DFT (PBEsol) run on AuIn2 (Fm-3m, No. 225), +1.6% [111] uniaxial strain, lateral dimensions fixed finished: lowest q = 0 optical phonon frequency ν_opt (minus sign if imaginary) = 111.8 cm^-1
PET-MAD-S 1.6 (machine-learned potential) run on Zr8AgAuIn2 (C2/m), +3% biaxial strain in the (001) plane, other dimensions held finished: lowest q = 0 optical phonon frequency ν_opt (minus sign if imaginary) = 45.11 cm^-1
hybrid DFT (HSE06) run on rock-salt HfC (Fm-3m, No. 225), +1.5% [110] uniaxial strain, lateral dimensions fixed finished: lowest q = 0 optical phonon frequency ν_opt (minus sign if imaginary) = 395.1 cm^-1
rVV10 run on PdGa2S4 (C2/m, No. 12), using the FeGa2S4 cell parameters finished: lowest q = 0 optical phonon frequency ν_opt (minus sign if imaginary) = 35.32 cm^-1